Calculated properties

Crystal & Symmetry & System & Method & Computed energy gap [eV] \\
\hline
Cu2SiO3 & Cmc2_1 & (100)-plane biaxial strain: +1.6% & CAM-B3LYP & 5.9 \\